Formula	Symmetry	System	Method	Remark	Result
Bi6S2Se2Te5	C2/m	-	r2SCAN+D3(BJ)	-	calculated VBM–CBM gap 0.78 eV
CaMgAu2	P4/mmm	+3.6% shear strain between [100] and [001]	GGA-PBEsol	-	softest optical mode frequency at q = 0 (negative if unstable) 62.04 cm⁻¹
Ti2TaWN4	I4/mmm	-	HISS+SOC	-	volume 9.7 Å³/atom
Cu2Ga2Se3Te	C2	-	r2SCAN meta-GGA	-	softest optical mode frequency at q = 0 (negative if unstable) 63.12 cm⁻¹
CuPb2As3	Cc	+3% (010) biaxial strain	DFT-LDA	-	near-Fermi-level density of states (DOS, window half-width ≈ 0.4 eV) 0.299 states/eV per atom; average in-plane stress (σxx + σyy)/2 (tensile > 0) 2.468 GPa
LaYPd2	Pm	-	HSE06 hybrid DFT	-	calculated VBM–CBM gap 0.00 eV
CsNbO3 (caesium niobate)	R3m	-	HSE06 hybrid DFT	-	calculated VBM–CBM gap 4.62 eV
Cs2Hg3Zr2S8	P-1	-	GGA-PBEsol	-	directionally averaged hole effective mass (harmonic mean) 2.618 m₀; arithmetic mean of the Voigt and Reuss shear moduli 7.35 GPa; VRH Young's modulus 19.11 GPa; VRH Poisson's ratio 0.300; vL (polycrystal) 2.251 km/s
Co3RuAl2	P4mm	-	PET-OMat-S (machine-learned potential)	-	volume 12.2 Å³/atom
LaPt3Cu2	P6/mmm	-	GGA-PBEsol	-	formation energy from the elements -0.66 eV/atom
TiNbRu2	P4/mmm	-	r2SCAN meta-GGA	-	lattice parameter along the a axis 4.402 Å; lattice constant c 3.119 Å; volumetric mass density 9.421 g/cc; mean NN distance 2.698 Å; distance from ruthenium to the closest atom in its first coordination shell 2.698 Å; longest Ru bond length in the first coordination shell 2.698 Å
CaPd2Sn	C2/m	-	r2SCAN meta-GGA	-	near-Fermi-level density of states (DOS, window half-width ≈ 0.4 eV) 0.467 states/eV per atom
ScCuSSe	P3m1	-	GGA-PBEsol	-	K0 87 GPa
CaMgRh2N2	P4/mmm	-	GGA-PBEsol	-	near-Fermi-level density of states (DOS, window half-width ≈ 0.4 eV) 0.487 states/eV per atom; ω_max(Γ) of the simulation cell 822.9 cm⁻¹
CaCo3SnGe	P-6m2	-	DFT-LDA	doubtful: it includes the strain energy of another functional's geometry	formation energy from the elements -0.25 eV/atom
SrCaAuSb	F-43m	-	r2SCAN+rVV10	-	conduction-band effective mass 0.16 m₀